When a lone Ru ad-atom on Co(10-10) is calculated with RPBE (remark: the same calculation in r2SCAN+rVV10 missed its lab check on barriers), the lowest-barrier direction's hop activation energy is 0.082 eV, the hopping diffusion barrier along the second easiest direction is 1.098 eV and the energy barrier for the exchange mechanism with a surface atom is 0.966 eV.

When a single Mo adatom on the W_0.75Mg_0.25 top layer of W(110) is calculated with r2SCAN+rVV10 (remark: not checked against measurements; the added element's arrangement is assumed), the lowest-barrier direction's hop activation energy is 2.136 eV and the energy barrier for the exchange mechanism with a surface atom is 2.314 eV.

When a single Rh adatom on bare W-terminated WC(0001) is calculated with rev-vdW-DF2 (remark: the same calculation in r2SCAN+rVV10 missed its lab check on barriers), the lowest-barrier direction's hop activation energy is 0.679 eV.

When one Ru atom adsorbed on two Ni monolayers grown pseudomorphically on Cu(111) is calculated with r2SCAN+rVV10 (remark: not checked against measurements; the added element's arrangement is assumed), the lowest-barrier direction's hop activation energy is 0.101 eV.

We ran rev-vdW-DF2 on a single copper adatom on a bare TiC(100) surface (remark: the same calculation in r2SCAN+rVV10 missed its lab check on barriers) and found that its lowest-barrier direction's hop activation energy is 0.224 eV.

We ran rev-vdW-DF2 on a single Al adatom on θ-TaN(0001), with a full layer of NH in the places of the next N (remark: the same calculation in r2SCAN+rVV10 missed its lab check on barriers; an idealized termination) and found that its lowest-barrier direction's hop activation energy is 0.733 eV.

When a single nitrogen adatom on a bare GaN(10-10) surface is calculated with rev-vdW-DF2 (remark: the same calculation in r2SCAN+rVV10 missed its lab check on barriers; the adatom is metastable, as it's lower once it enters or rearranges the surface), the lowest-barrier direction's hop activation energy is 2.152 eV.

We ran r2SCAN+rVV10 on a single Ru adatom on Ti(0001) (remark: this method missed its lab check on barriers) and found that its lowest-barrier direction's hop activation energy is 0.208 eV.

We ran r2SCAN+rVV10 on a lone chlorine adatom on monolayer MoS2 (remark: this method missed its lab check on barriers) and found that its lowest-barrier direction's hop activation energy is 0.290 eV.

When a lone Ru ad-atom on Ni(100) is calculated with RPBE (remark: the same calculation in r2SCAN+rVV10 missed its lab check on barriers), the lowest-barrier direction's hop activation energy is 0.848 eV and the energy barrier for the exchange mechanism with a surface atom is 0.998 eV.

When a single Pt adatom on the Pt(110) surface is calculated with PBEsol (remark: the same calculation in r2SCAN+rVV10 missed its lab check on barriers), the lowest-barrier direction's hop activation energy is 1.092 eV, the hopping diffusion barrier along the second easiest direction is 1.795 eV and the energy barrier for the exchange mechanism with a surface atom is 0.871 eV.

When Ru/Mo(110) (single adatom, 1.5% biaxial compression) is calculated with r2SCAN+rVV10 (remark: not checked against measurements), the lowest-barrier direction's hop activation energy is 0.740 eV.

When one Mo atom adsorbed on two Re monolayers grown pseudomorphically on Ru(0001) is calculated with r2SCAN+rVV10 (remark: not checked against measurements; the added element's arrangement is assumed), the lowest-barrier direction's hop activation energy is 0.355 eV.

We ran RPBE on a single Si adatom on bare Ti-terminated TiN(111) (remark: the same calculation in r2SCAN+rVV10 missed its lab check on barriers; the program warned about an electronic state; the slab's magnetism may be an artefact) and found that its lowest-barrier direction's hop activation energy is 0.254 eV.

We ran PBEsol on a lone ruthenium adatom on monolayer WS2 (remark: the same calculation in r2SCAN+rVV10 missed its lab check on barriers) and found that its lowest-barrier direction's hop activation energy is 1.240 eV.

When a single F_ad on clean Al2O3(0001) (α phase) is calculated with PBEsol (remark: the same calculation in r2SCAN+rVV10 missed its lab check on barriers), the lowest-barrier direction's hop activation energy is 2.514 eV.

When a single Ir adatom on the Ir(110) surface is calculated with PBEsol (remark: the same calculation in r2SCAN+rVV10 missed its lab check on barriers), the lowest-barrier direction's hop activation energy is 1.075 eV, the hopping diffusion barrier along the second easiest direction is 1.707 eV and the energy barrier for the exchange mechanism with a surface atom is 1.060 eV.

When an isolated Rh adatom on Rh(111) with 0.25 ML of Sn substituted into the surface layer is calculated with r2SCAN+rVV10 (remark: not checked against measurements; the slab's magnetism may be an artefact; the added element's arrangement is assumed), the lowest-barrier direction's hop activation energy is 0.289 eV.

When a single Ru adatom on one pseudomorphic layer of Ti grown on Ta(110) is calculated with RPBE (remark: not checked against measurements; the added element's arrangement is assumed), the lowest-barrier direction's hop activation energy is 0.309 eV.

When a single Co atom adsorbed on Si(111) with a monolayer of F (one atop each top-layer Si atom) is calculated with rev-vdW-DF2 (remark: the same calculation in r2SCAN+rVV10 missed its lab check on barriers; the adatom is metastable, as it's lower once it enters or rearranges the surface; it may sink or react before it hops; it lies within the top layers, so is no ordinary adatom; an idealized termination), the lowest-barrier direction's hop activation energy is 2.322 eV.

We ran RPBE on a lone Ag ad-atom on Al(111) (remark: the same calculation in r2SCAN+rVV10 missed its lab check on barriers) and found that its lowest-barrier direction's hop activation energy is 0.075 eV.